Calculated properties

Formula & System & Functional & Remark & Result \\
\hline
pristine Co(0001) & B atom (in BCl2; bonded to 2 Cl, and to 3 Co of the surface) of the adsorbed product of the step BCl3 → BCl2* + Cl*, coverage 1.19 per nm² & PBEsol ΔSCF on r²SCAN+rVV10 geometries & its lab check passed, but had no case like this; the product may have lower forms & binding energy of the B 1s photoemission line (zero at the Fermi level, calibrated using one measured line) 190.58 eV \\
(2×2)-O_fcc/Ir(111) at θ_O = 0.25 & B atom (bonded to 3 C, and to O of the surface) of intact adsorbed BMe3, coverage 0.98 per nm² & PBEsol ΔSCF on r²SCAN+rVV10 geometries & its lab check passed, but had no case like this & binding energy of the B 1s photoemission line (zero at the Fermi level, calibrated using one measured line) 187.81 eV \\
pristine Al(111) & B atom (in BH2; bonded to 2 H, and to 3 Al of the surface) of the adsorbed product of the step BH3 → BH2* + H*, coverage 0.91 per nm² & PBEsol ΔSCF on r²SCAN+rVV10 geometries & its lab check passed, but had no case like this; the product may have lower forms & binding energy of the B 1s photoemission line (zero at the Fermi level, calibrated using one measured line) 187.81 eV \\
hydroxylated α-quartz SiO2(10-10) with 7.6 vicinal silanol groups per nm² & B atom (bonded to 3 Cl, and to O of the surface) of intact adsorbed BCl3, coverage 0.76 per nm² & HSE06 ΔSCF on r²SCAN+rVV10 geometries & its lab check passed, but had no case like this & B 1s BE (vs. E_vac of the adsorbate-free surface, one-point calibration to experiment) 198.92 eV \\